Calculated properties

At the r2SCAN meta-GGA level, monoclinic Sr3CaTa2O9 in P2_1/c, #14 shows a mean Sr Bader volume of 16.4 Å^3, a mean Ca Bader volume of 10.8 Å^3, a mean Ta Bader volume of 9.1 Å^3 and a mean O Bader volume of 14.2 Å^3.
According to HSE06 hybrid DFT, hexagonal InW3Te3 in P6_3/m, #176 has a theoretical band gap with SOC of 0.00 eV.
According to r2SCAN meta-GGA, monoclinic Na3Cr2SbS6 in C2/m, #12 has a m_h at 5° to [100] of 1.4 m_e, a hole mass 5° off the ab-plane normal of 2.3 m_e and a b-axis hole effective mass of 2.8 m_e.
According to r2SCAN meta-GGA, tetragonal Rh2AuGa2 in P4/mbm, #127 has a nearest-neighbour Rh–Ga distance of 2.52 angstrom and a nearest-neighbour Au–Ga distance of 2.74 angstrom.